First-principles data

Task: estimate the r2SCAN meta-GGA result for BaAlGe [P6₃/mmc].
Answer: unscreened plasma energy of free electrons 3.36 eV, least unscreened plasma energy over polarisations 2.40 eV, lowest plasmon 11.26 eV, sunlight absorbed by an opaque piece 60 %, daylight through a 10 nm film 31 % and width of hyperbolic range 0.15 eV

Q: What does r2SCAN meta-GGA give for Ti₂NbRh [P4/mmm]?
A: The states at the Fermi level is 1.02 per eV per atom.

Task: estimate the r2SCAN meta-GGA result for MnFe₂Ir [P4/mmm].
Answer: site moments (Mn) -3.66 μB, site moments (Fe) 2.79 μB and site moments (Ir) 0.23 μB

Task: estimate the HSE06 hybrid DFT result for C2H8ClN5O [P-1].
Answer: theoretical band gap 5.8 eV

Q: What does r2SCAN meta-GGA give for Ca₄CuAg [C2/c]?
A: The width of hyperbolic range is 0.00 eV and the mean interband ε2 from 800 to 2500 nm is 34.

Q: What does r2SCAN shifted to the HSE06 gap with spin–orbit coupling give for LiTl₂Np₃O₁₂ [R-3m]?
A: The refractive index at 589 nm (across c) is 2.44 and the refractive index at 589 nm (along c) is 2.17.

Q: What does r2SCAN meta-GGA give for Y3GeOS [P21/m]?
A: The mean interband ε2 from 800 to 2500 nm is 12.

Q: What does HSE06 hybrid DFT give for BaCrUO₆ [C2]?
A: The theoretical band gap is 2.4 eV.